At the HSE06 level, Mg₂PtPd₃ (100) in No. 65 (d_slab = 6.0 Å) shows a work function φ of 4.40 eV.
According to HSE06, the (11-20) surface of K2AlF6 in P-3m1 (11.2 Å film) has a work function φ of 9.28 eV.